* ZrNbP (Pnma), geometry optimized at the r²SCAN level, axis convention b < a < c: HSE06 mean Fermi velocity 4.88 ×10⁵ m/s
* CH3CH2CH2CH2* → CH3CH2CH2CH* + H* on the Si-terminated Mo3Si(110) surface: harmonic transition-state theory on rev-vdW-DF2 (remark: this method missed its lab check on barriers) log10 of the forward rate constant in s⁻¹ (200 °C) 4.0, log10 of the forward rate constant in s⁻¹ (300 °C) 5.6, log10 of the forward rate constant in s⁻¹ (400 °C) 6.8, log10 of the backward rate constant in s⁻¹ (300 °C, per site at unit coverages) 11.7
* the reaction CH2C(C)O* → CHC(C)O* + H* on Mo(111): harmonic transition-state theory on r2SCAN+rVV10//rev-vdW-DF2 (remark: the same calculation in rev-vdW-DF2 missed its lab check on barriers) log10 of the forward rate constant in s⁻¹ (200 °C) 4.9, log10 of the forward rate constant in s⁻¹ (300 °C) 6.3, log10 of the forward rate constant in s⁻¹ (400 °C) 7.3, log10 of the backward rate constant in s⁻¹ (300 °C, per site at unit coverages) 3.1
* amorphous Ga2O3, Ga atom (bonded to 5 O; to 4 O without the defect; 3.41 Å from the defect) at an O vacancy holding two H (charge 0; as two H on metals; the missing O was bonded to 3 Ga; nearest metals Ga at 1.6 Å, Ga at 1.8 Å, Ga at 2.7 Å, Ga at 2.8 Å and Ga at 3.4 Å): LAK on r2SCAN geometries (remark: such values missed their lab check; a learned potential made the glass) quadrupole coupling C_Q of ⁷¹Ga 20.1 MHz
* a 6-atom Al cluster on Ru(0001), with a quarter layer of O in hcp hollows (2×2), unreacted with the surface: PBEsol (remark: the same calculation in r2SCAN+rVV10 missed its lab check; a larger cell may hold a lower, longer shape; rests on an intact structure that is metastable against reacting with the surface) energy of the heaped or upright form less the flat-lying form 1.22 eV
* the reaction CH3CHNCH3* → CH3CNCH3* + H* on Si-terminated MnP-type RhSi(011) (axes b < a < c): rev-vdW-DF2 (remark: this method missed its lab check) activation barrier from the adsorbed reactant 0.73 eV, energy of the transition state relative to the gas-phase reactant -0.85 eV
* bare NiAl(110), O atom (bonded to O, and to Al and Ni of the surface; one of 2 alike) of intact adsorbed O3, coverage 1.08 per nm²: PBEsol ΔSCF on r2SCAN+rVV10 geometries (remark: not checked against measurements; at best metastable, as a reacted form is lower) core-level O 1s binding-energy shift (relative to O bonded to O in gaseous O3, after adding the adsorbate-free surface's work function) -5.36 eV
* c-diindium trioxide, O vacancy, 1×10²⁰ cm⁻³ of defects in the +2 charge state, neglecting phonon-carrier scattering: r2SCAN + T-matrix and Boltzmann transport (remark: this method missed its lab check on dopants that give free carriers; the defect's scattering is probably a little low; the change in the bonds probably reaches beyond the atoms calculated; a lower structure may have been missed; this charge state may not be the stable one) lattice thermal conductivity at 300 K (free paths limited by boundaries to 20 nm) 3.42 W/(m K), lattice thermal conductivity at 300 K (free paths limited by boundaries to 100 nm) 5.52 W/(m K), lattice thermal conductivity at 300 K (free paths limited by boundaries to 1000 nm) 9.20 W/(m K)
* an isolated pair of neutral Li and Os atoms, lowest electronic state found, head-on collision, by centre-of-mass energy: scalar-relativistic Hartree-Fock (remark: not checked against measurements) distance of closest approach (at 300 eV) 0.537 Å, distance of closest approach (at 1000 eV) 0.3521 Å, distance of closest approach (at 3000 eV) 0.2206 Å
* alpha-quartz silicon(IV) oxide (P3_221), Tc_Si, charge +2, spin 1/2, about C2 symmetry, nucleus: Tc with 4 O at 1.74 to 1.75 Å, part of the defect and with the most spin: DD-PBE0 on HSE06 geometries (remark: not checked against measurements; the sign means little, as η is near 1) quadrupole coupling eQVzz/h of ⁹⁹Tc 15.3 MHz
* non-crystalline InGaZnO4 formed by cooling at 3 kelvin per picosecond, O atom (bonded to 2 In and 1 Zn at 1.94 to 2.10 Å) (the higher in coupling of 2 such), defect-free, melt-quenched sample 3: r2SCAN (remark: such values missed their lab check; a learned potential made the glass) quadrupole coupling C_Q of ¹⁷O 5.79 MHz, field-gradient asymmetry η 0.47
* the reaction Al(CH3)3I* + Cu* → Al(CH3)2I* + Cu(CH3)* on Al-terminated θ-CuAl2(001): rev-vdW-DF2 (remark: this method missed its lab check; the surface itself rearranges; only an estimate, as no saddle converged) activation barrier from the separately adsorbed reactants 0.93 eV